Simulation summary

crystal & system & method & remark & result \\
\hline
Si (silicon) & B_Si–C_i, charge 0, spin 1/2, about C2v symmetry, nucleus: B with 1 C at 1.47 Å and 2 Si at 2.04 Å, part of the defect, 1.47 Å from the atom with the most spin & HSE06 & - & ¹¹B quadrupolar coupling constant C_Q 4.87 MHz; EFG asymmetry (V_xx − V_yy)/V_zz 0.40; Voronoi spin population of the atom 0.003 electrons; l = 0 projected spin population in the atom's PAW sphere -0.006 electrons; atomic p spin population ρ_p (PAW sphere) -0.013 electrons \\
w-AlN with 6.25% Hf and 2.08% compensating vacancies on the cation sublattice & (0001) film, equibiaxial strain +3%, one SQS realization (Al44Hf3N48), single polarization domain & LDA & not checked against measurements & piezoelectric modulus e33 2.86 C/m²; piezoelectric modulus e31 -0.51 C/m²; piezoelectric modulus e15 -0.16 C/m²; effective piezoelectric stress coefficient e31,f of a clamped film -2.07 C/m² \\